DFT results

r2SCAN+rVV10 gives Tm-doped tetragonal (P42/nmc) HfO2 with Tm on 6.25% of cation sites and compensating vacancies on 1.56% of O sites (zero pressure, one Hf30Tm2O63 SQS) (remark: this method missed its lab check) a total energy relative to the ferroelectric orthorhombic phase (Pca21) of 42.2 meV per formula unit. LDA on r2SCAN+rVV10 geometries gives C2/m β-Ga2O3 as a free-standing (100) film of 6 cation layers (indexed on a 12.2 × 3.0 × 5.8 Å cell, 2×1 cell, bare, doped with 1 Si for Ga and 1 N for O per 35 Å² cell, dopants in the outermost cation layer) (remark: the same calculation in r2SCAN+rVV10 missed its lab check) an energy change on moving Si from the middle of the film to this site (negative if favorable) of 0.117 eV per Si. optB88-vdW//rev-vdW-DF2 predicts that the reaction Ir(EtCp)(chd)* → Ir(chd)* + (EtCp)* on Ir(111) precovered with 5.0 O per nm² (1.61 nm² cell, chd: 1,3-cyclohexadiene) (remark: the same calculation in rev-vdW-DF2 missed its lab check on clean surfaces' barriers; DFT didn't follow the whole path; the clean surface's value is doubtful) has a change in apparent activation energy relative to the clean surface, both measured from the gas phase of 0.33 eV. r2SCAN+rVV10 predicts that tetragonal P42/nmc ZrO2 in which N replaces 1.56% and H replaces 1.56% of the anions (unstrained Zr32O62NH supercell) (remark: this method missed its lab check) has a mean static k value at fixed strain of 47.0, a smallest principal static relative permittivity, strain-clamped of 18.9, a middle principal static relative permittivity at fixed strain of 59.2 and a highest principal static relative permittivity at constant strain of 63.1. RPBE//r2SCAN+rVV10 predicts that initially bare rutile SnO2(110), after replacing 2.3 O per nm² by S (1.29 nm² cell) (remark: sensitive to the slab's thickness) has a vacuum potential energy step change from the unmodified surface, relative to the deep-slab potential of 0.10 eV. LAK on r2SCAN geometries predicts that cubic SrTiO3 (Pm-3m) with a 12.5% Sb fraction on the Ti sublattice (2.1×10²¹ cm⁻³) (regularly spaced neutral dopants, constrained to the pristine r2SCAN cell, no SO coupling) (remark: not checked against measurements; forms that distort the whole host were lower) has a VBM energy of the doped crystal relative to the pristine VBM, after alignment at the host cores of -0.205 eV, a valence-band-edge spectral weight after doping of 99 %, a Sb character of the VBM of 0.0 %, an EC(doped) − EC(undoped) with the host cores aligned of 0.189 eV, an unfolded spectral weight of the conduction band minimum of 73 % and a Sb contribution to the conduction band minimum of 0.1 %. r2SCAN predicts that an O atom (neighbours Ga at 1.82 Å (which has 4 O), In at 2.06 Å (5 O), In at 2.12 Å (6 O)) in amorphous In-Ga mixed oxide with a molar In-to-Ga ratio of 1:2 (sample 6, generated by quenching, no defect introduced) (remark: not checked against measurements; a learned potential made the glass) has an initial-state ΔBE(O 1s) vs. the O mean in the defect-free film of -0.13 eV. r2SCAN+rVV10 predicts that an N atom (in H3N2; bonded to H and N, and to 2 Zn of the surface) of the adsorbed product of the step OH* + N2H4 → NHNH2* + H2O on hydroxylated wurtzite ZnO(0001), with 5.6 bridging OH per nm² (coverage 0.92 per nm²) (remark: the slab has an unscreened polarization field; the product may have lower forms) has a r(N-H) of 1.02 Å, a N-N bond distance of 1.46 Å, a length of the shortest bond from nitrogen to surface zinc of 2.08 Å, a longest N–Zn(surf) bond length of 2.13 Å and a vertical position with respect to the top non-H surface atom prior to adsorption of 0.2 Å.